NH2 adsorbed on Ir(111), with a quarter layer of O in fcc hollows (2×2), coverage 0.98 per nm², intact / vdW-DF2 (remark: not checked against measurements) / adsorption energy (negative if bound): -2.19 eV
bare Si(001)-2×1 surface with one As atom buried just below the reaction site, reaction SiH3CH3(g) → SiH2CH3* + H* (dissociative adsorption) at the two atoms of one dimer (bare Si and bare Si), 2.36 nm² simulation cell / rev-vdW-DF2//r2SCAN+rVV10 (remark: r2SCAN+rVV10 missed its lab check on barriers) / transition-state energy (relative to the separated reactants): -0.08 eV / reverse barrier: 1.90 eV
amorphous SiO2 with 2.1 OSiMe3 and 2.1 OH per nm², O atom (in O4Ru; bonded to Ru; one of 2 alike) of reacted RuO4 (turned into CH3O4Ru (with CH3 from the slab, on Si)), θ = 0.69 nm⁻² / r2SCAN on r2SCAN+rVV10 geometries (remark: one small patch, and a learned potential made the glass; the surface is metastable, as it has a lower form; other products may be lower) / Bader charge of O (ground state): -0.64 e / Bader charge of O (with the core hole, counting its charge): -0.43 e / adsorbate's gain of Bader electrons with the core hole (which overstates the charge transfer): 0.28
tungstenite (tungsten disulfide) (P6_3/mmc, no. 194), H_i defect / G0W0 from r2SCAN + r2SCAN+rVV10 relaxation energies (remark: a charge may not be stable; not converged with the cell's size; not checked against measurements) / transition level above valence band (+1/0): 1.02 eV / transition level above valence band (0/-1): 1.22 eV
gas-phase reaction InMe2(OH) → InMe(OH) + Me / PBE0-D3(BJ) (remark: not checked against measurements) / bond dissociation enthalpy at 298 K: 248.8 kJ/mol / reaction entropy at 298 K and 1 bar: 151 J/(mol K)
amorphous InGaZnO4 cooled from the melt at 3 K/ps, Ga atom (bonded to 5 O; to 4 O without the defect; 2.39 Å from the defect) at interstitial H (charge -1; as a hydroxyl; nearest metals Ga at 2.4 Å, In at 2.5 Å, In at 2.8 Å, In at 3.2 Å and Zn at 3.3 Å) / LAK on r2SCAN geometries (remark: such values missed their lab check; a learned potential made the glass; it may ionize in a larger cell; metals trap two of the electrons, and in HSE06 such forms are almost never as stable as charge +1; includes a lasting rearrangement of the glass) / quadrupole coupling C_Q of ⁷¹Ga: -11.5 MHz
Mo deposition on an Mo(110) substrate by thermal ALD with sequential exposures to MoOF4 and then N2H4, doses: 10 Pa for 2 s then 100 Pa for 10 s, with 5 s purges / a mean-field microkinetic model on RPBE//rev-vdW-DF2 (worse than guessing on published processes) (remark: this model missed its lab check; saturation is unsure, as dense layers rebuild the surface; no growth of Mo; that may be false, as this functional puts deposition too far uphill) / net Mo growth per cycle (200 °C): 0.00 atoms/nm² / net Mo growth per cycle (300 °C): 0.00 atoms/nm²
amorphous HfO2 film surface with an areal OH density of 6.7/nm², tetrakis(dimethylamido)hafnium adsorbed on a full inhibitor layer of trimethoxy(phenyl)silane (bound by SiPh(OMe)3 + H* → SiC8H11O2* + CH4O; 2.5 per nm²), less one molecule per cell,, 1.19 nm² periodic slab model / transition-state theory on ωB97M-V//r2SCAN+rVV10 (remark: not checked against measurements; one patch of a glass that a learned potential made; the reference layer relaxed to a lower form; with estimated vibrations) / Arrhenius activation energy of molecular desorption (250 °C): 0.99 eV / log10 of the rate constant of molecular desorption in s⁻¹ (150 °C): 7.2 / log10 of the rate constant of molecular desorption in s⁻¹ (250 °C): 9.5 / log10 of the rate constant of molecular desorption in s⁻¹ (350 °C): 11.0